| Compound | System | Functional | Remark | Ejection angle from the surface normal as the HfCl2O clears the surface [°] | Lateral KE of the ejected HfCl2O as it comes clear [eV] | Internal (rotational + vibrational) kinetic energy of the ejected HfCl2O as it comes clear [eV] | Kinetic energy E_k of the slab as the HfCl2O comes free of the surface [eV] | Largest substrate-atom displacement u_max at the instant the emitted HfCl2O gets clear [Å] |
|---|---|---|---|---|---|---|---|---|
| m-HfO2(-111) surface, modified from bare by replacing O with 2 Cl (0.8 nm⁻²) | recoil ejection of HfCl2 from the surface, 17.1 eV recoil along the outward surface normal applied to HfCl2 as a unit, bridging ligands included, 5 Hf-O and 3 Cl-Hf surface bonds, Hf 1.77 Å beneath the topmost atom, 1.31 nm² supercell, T = 0 K, single MD trajectory | r2SCAN molecular dynamics | may be off, as the trajectory didn't conserve energy well | 65 | 1.27 | 0.43 | 2.45 | 0.84 |